Computed values

1. CsKPdGe2 (P-6m2): GGA-PBEsol (remark: doubtful) hole conductivity effective mass (directional harmonic mean) 0.618 m0